orthorhombic Cs2Na2HfTe4 [#21]
functional: DFT-HSE06
calculated band gap: 2.72 eV

rhombohedral Pb2SnBr6 [#166]
functional: DFT-HSE06
calculated band gap: 2.84 eV

BaSrSn [P4/nmm]
functional: DFT-HSE06
calculated band gap: 0.45 eV

monoclinic Ga2SnBr8 [#12]
functional: DFT-HSE06
calculated band gap: 3.40 eV